Calculated properties

Q: What does TASK give for a vacant Ge site near the interface between a SiO2 layer and the underlying Si0.75Ge0.25(110) held at the in-plane lattice constant of Si (2.8 Å into the Si0.75Ge0.25 from interface 1, site bonded to 4 Si) (remark: one site in one model; one charge is only metastable; the defect moves or rebonds away from this site; includes a wider rearrangement of the stack; not converged with the cell's size; the same calculation in HSE06 missed its lab check)?
A: The transition level above valence band of Si0.75Ge0.25 (+2/0) is -0.47 eV.

Task: estimate the TASK result for Zn on Si's site near the interface of pseudomorphic Si0.75Ge0.25 on Si(001) (Si side of interface 1, 2.0 Å in, site bound to 4 Si) (remark: one site in one model; the same calculation in HSE06 missed its lab check).
Answer: transition level above valence band of Si0.75Ge0.25 (-1/-2) 0.27 eV

Q: What does HSE06 give for interstitial Ge near the interface of HfO2/SiO2 on Si0.75Ge0.25(001) strained to Si (0.9 Å into the Si0.75Ge0.25 from interface 4, the lower (001) face of Si0.75Ge0.25 against SiO2, bonded to 3 O at charge +2, bonded to 2 Si at charge -1) (remark: one site in one model; one charge is only metastable; its depth differs with its charge; this method missed its lab check)?
A: The transition level above valence band of Si0.75Ge0.25 (+2/+1) is -0.16 eV, the transition level below conduction band of Si0.75Ge0.25 (+2/+1) is 1.07 eV, the transition level above valence band of amorphous HfO2 (+2/+1) is 3.34 eV, the transition level below conduction band of amorphous HfO2 (+2/+1) is 2.21 eV, the transition level above valence band of amorphous SiO2 (+2/+1) is 3.91 eV and the transition level below conduction band of amorphous SiO2 (+2/+1) is 3.56 eV.